Simulation summary

| formula | space group | functional | remark | relative total energy (C2/c phase taken as zero) [meV per atom] |
|---|---|---|---|---|
| tetragonal KAlTe2 | No. 84 | PBEsol+D3 | doubtful: it includes the strain energy of another functional's geometry | 82.07 |